DFT results

With LDA, we obtain for Hf4AsGeN2 (space group P-6m2, No. 187) a density of states within about 0.2 eV of the Fermi level of 0.288 states/eV per atom.

Calculations on Sr2ThCu2S5 (space group C2/m) with r2SCAN+D4 yield a mean electron effective mass of 0.58 m_e.